{"formula": "1 ML H(fcc)/Ru(0001)", "case": "C atom (in C2H7N, which has no bond to the surface; bonded to 3 H and N; one of 2 alike) of reacted Sn(NMe2)4 (split into C6H18N3Sn (on Ru) and C2H7N (with H from the slab, with no bond to the surface)), adsorbed at a surface density of 0.99 × 10¹⁴ per cm²", "xc": "r²SCAN on r²SCAN+rVV10 geometries", "remark": "other products may be lower; a charge-transfer final state, so the main line may lie higher", "C Bader charge (core-hole state, incl. hole charge) [e]": -0.80, "Bader electrons gained by the adsorbate upon core-hole creation (overestimates the charge transfer)": 0.50}
{"formula": "dried amorphous SiO2 surface with strained, exposed Si and a free OH density of 1.4 nm⁻²", "case": "C atom (bonded to 3 H and C; one of 4 alike) of intact adsorbed Hf(NEtMe)4, adsorbed at a surface density of 0.69 × 10¹⁴ per cm²", "xc": "r²SCAN on r²SCAN+rVV10 geometries", "remark": "one small patch, and a learned potential made the glass; the surface is metastable, as it has a lower form; at best metastable, as a reacted form is lower", "ground-state Bader charge of C [e]": 0.07, "C Bader charge (core-hole state, incl. hole charge) [e]": -1.10, "Bader electrons gained by the adsorbate upon core-hole creation (overestimates the charge transfer)": 0.06, "initial-state ΔBE(C 1s) range across like atoms (max − min) [eV]": 0.55}
{"formula": "hydroxylated monoclinic HfO2(-111) surface (2.3 terminal OH/nm², 2.3 bridging OH/nm²)", "case": "C atom (bonded to 3 H and O) of intact adsorbed MeOH, adsorbed at a surface density of 0.76 × 10¹⁴ per cm²", "xc": "r²SCAN on r²SCAN+rVV10 geometries", "ground-state Bader charge of C [e]": 0.49, "C Bader charge (core-hole state, incl. hole charge) [e]": -0.58, "Bader electrons gained by the adsorbate upon core-hole creation (overestimates the charge transfer)": 0.14}
{"formula": "clean Mo(110) surface", "case": "C atom (bonded to 3 H and N; one of 8 alike) of intact adsorbed Zr(NMe2)4, adsorbed at a surface density of 0.89 × 10¹⁴ per cm²", "xc": "r²SCAN on r²SCAN+rVV10 geometries", "ground-state Bader charge of C [e]": 0.32, "C Bader charge (core-hole state, incl. hole charge) [e]": -0.82, "Bader electrons gained by the adsorbate upon core-hole creation (overestimates the charge transfer)": 0.60, "initial-state ΔBE(C 1s) range across like atoms (max − min) [eV]": 0.49}